Calculated properties

PBEsol run on TaNb3C2N2 (Pmm2) finished: E_f = -0.83 eV per atom